Computed values

Rb2InBiI6 (#225) by mBJ => reciprocal of the direction-averaged inverse hole effective mass 0.061 m₀
SnGeSSe3 (#8) by r²SCAN+D3(BJ) => reciprocal of the direction-averaged inverse hole effective mass 0.379 m₀
Ga2SeSTe (#9) by HSE06 (remark: doubtful) => reciprocal of the direction-averaged inverse hole effective mass 0.552 m₀
Mg6SeS5 (#6) by HSE06 => reciprocal of the direction-averaged inverse hole effective mass 0.821 m₀, excess enthalpy over a mechanical mixture of R3m MgSe and R3m MgS 4.727 meV/atom
lanthanum pyrosilicate (#12) by mBJ => reciprocal of the direction-averaged inverse hole effective mass 2.931 m₀
CoAsO4 (C2/m), sheet, 4 layers by r²SCAN+D3(BJ) (remark: doubtful) => reciprocal of the direction-averaged inverse hole effective mass 4.109 m₀
W2S3Te (C2/m), sheet, 1 layer by HISS (remark: doubtful) => reciprocal of the direction-averaged inverse hole effective mass 0.404 m₀
Mg4Cd3Hg3S2Se8 (Pm) by TASK => reciprocal of the direction-averaged inverse hole effective mass 0.417 m₀, median ħω of optical transitions 6.700 eV